Simulation summary

crystal	case	theory	remark	result
unmodified copper (100)	ordered monolayer of the phosphonic acid C10H6F17O3P (R-PO(OH)2 → RPO3H* + ½ H2, R = 1H,1H,2H,2H-perfluorodecyl), grafting density 2.63 molecules/nm², 1 per simulation cell	rev-vdW-DF2	not checked against measurements	reaction energy per molecule (from the uncoated surface and the gas, negative if favourable) -2.22 eV; reaction energy per area (from the uncoated surface and the gas, negative if favourable) -5.8 eV/nm²; work function of the uncoated surface 4.81 eV
clean monoclinic HfO2(-111)	ordered monolayer of the thiol C12H10S (R-SH → RS* + H*, R = biphenyl-4-yl, H* on a surface anion), grafting density 2.29 molecules/nm², 1 per simulation cell	BEEF-vdW on rev-vdW-DF2 geometries	not checked against measurements	reaction energy per molecule (from the uncoated surface and the gas, negative if favourable) -1.76 eV
pristine (0001) face of the α polymorph of Al2O3	ordered monolayer of the phosphonic acid C8H19O3P (R-PO(OH)2 → RPO3H* + H*, R = octyl, H* on a surface anion), grafting density 3.41 molecules/nm², 2 per simulation cell	optB88-vdW on rev-vdW-DF2 geometries	not checked against measurements; protons moved, so the layer isn't quite the equation's product; includes a rearrangement of the surface	reaction energy per molecule (from the uncoated surface and the gas, negative if favourable) -4.53 eV